Calculated properties

r2SCAN+U+rVV10 predicts that Ag3WCl8 (C222) has a magnetic moment of 0.08 μB per atom.

r2SCAN gives Ag2InGa2 (C2/m) a mean Bader charge (Ag) of -0.32 e, a mean Bader charge (In) of 0.41 e and a mean Bader charge (Ga) of 0.12 e.

r2SCAN+rVV10 predicts that C26H26Br2CuN6O2S2 (P-1) has an electron density of states mass of 10 m_e, an effective density of conduction states at 300 K of 8e+20 per cm³, a distance to the next conduction band of its spin of 1.44 eV, a distance to the conduction bottom of the other spin of 1.44 eV, a hole mass of 6.6 m_e and a hole density of states mass of 5.8 m_e.

r2SCAN predicts that LaTaO4 (Pbca) has an electron mass (along b) of 0.33 m_e and an electron mass (along a) of 0.51 m_e.